DFT results

compound, symmetry, theory, calculated band gap [eV]
BaAl2, Fd-3m, HSE, 0.00
AlHf₄Pb, No. 97, TM, 0.00